Computed values

When the strontium magnesium hydride Sr2Mg3H10 (C2/m, no. 12) is calculated with DFT-r2SCAN, the atomic volume is 11.5 A^3/atom.
We ran DFT-r2SCAN on the praseodymium cobalt arsenide PrCo4As12 (Im-3, no. 204) and found that its atomic volume is 17.1 A^3/atom.